First-principles data

At the TM level, MgScCrS4 (space group Imma) shows a maximum local spin moment of 2.906 Bohr magnetons.
According to HISS, a CoF₆Os(11-20) slab (space group R-3, no. 148) (10.4 Å film) has a maximum local spin moment of 2.721 Bohr magnetons.
At the PBEsol level, Ge₂NO₁₅Si₂U₄ (space group P1, no. 1) shows a maximum local spin moment of 1.548 Bohr magnetons.
According to HSEsol, a Ca₂O₄V(010) slab (space group Pbam, no. 55) (4.6 Å film) has a maximum local spin moment of 0.866 Bohr magnetons.
At the HSEsol level, ordered VW₀.₅Mo₀.₅Te₄ (space group Pmm2, no. 25) (remark: doubtful: the k-mesh, or the interpolation on it, may be too coarse) shows a maximum local spin moment of 1.717 Bohr magnetons.
According to EV93, GdCrO3 (space group Pnma) (remark: not the ground state) has a maximum local spin moment of 6.776 Bohr magnetons.
At the SCAN level, a neutral Ge vacancy (site 4 of 5) in SnGe5 (space group P63mc) (48-atom cell) shows a maximum local spin moment of 0.000 Bohr magnetons.
According to r²SCAN, F₄NiRb₂ (space group I4/mmm, no. 139) has a maximum local spin moment of 1.726 Bohr magnetons.
According to rSCAN, a Bi atom occupying a Se lattice site (BiSe) in AsLaSeSr (space group R3m, no. 160) (1 in 7) has a maximum local spin moment of 0.339 Bohr magnetons.
According to DSH, Hg substituting for Ga in Ba2InGaO5 (space group Ima2) (1 in 4) has a maximum local spin moment of 0.622 Bohr magnetons.
At the HLE17 level, CaF₆Mn (space group Fm-3m, no. 225) shows a maximum local spin moment of 2.896 Bohr magnetons.
According to r²SCAN, a NbO₄V(110) slab (space group C2/m, no. 12) (11.0 Å film) has a maximum local spin moment of 1.561 Bohr magnetons.
According to TASK, LiErS2 (space group R-3m) has a maximum local spin moment of 2.859 Bohr magnetons.
At the PBEsol level, RbS₂Tb (space group R-3m, no. 166) shows a maximum local spin moment of 5.864 Bohr magnetons.
At the HSEsol level, a nanosheet of MnS₆Ta₂ (space group C2/m, no. 12) (2 layers) shows a maximum local spin moment of 2.176 Bohr magnetons.
At the HSE06 level, Co₃In₂O₈ (space group C2/m, no. 12) shows a maximum local spin moment of 0.291 Bohr magnetons.
At the r²SCAN level, Ba₂MnO₆U (space group Fm-3m, no. 225) shows a maximum local spin moment of 4.282 Bohr magnetons.
According to r²SCAN, Lu2MnSe4 (space group I41/amd) has a maximum local spin moment of 4.486 Bohr magnetons.
According to PBE0, a N atom occupying an O lattice site (NO) (site 5 of 6) in Cd₃GaInO₆ (space group R3m, no. 160) (16.7% N) (remark: doubtful: differences from other cells or methods may come from unequal k-meshes, smearings or other settings) has a maximum local spin moment of 0.703 Bohr magnetons.
According to r²SCAN, a Mn₂Se₄Ti(010) slab (space group Cm, no. 8) (7.0 Å film) has a maximum local spin moment of 4.519 Bohr magnetons.
At the r²SCAN level, Bi₂MnO₆Zn (space group R3, no. 146) shows a maximum local spin moment of 2.621 Bohr magnetons.
According to r²SCAN, an I₆MnRb₂(111) slab (space group Fm-3m, no. 225) (6.4 Å film) has a maximum local spin moment of 3.651 Bohr magnetons.
According to PBEsol+U, M-type gadolinium tantalate (space group C2/c, no. 15) has a maximum local spin moment of 6.848 Bohr magnetons.
At the HSE06 level, iron sesquioxide (space group R-3c, no. 167) shows a maximum local spin moment of 0.949 Bohr magnetons. Experiment gives Fe2O3 (R-3c) an ordered moment of 5 μB (α, corundum, for Fe, approximate, neutron diffraction).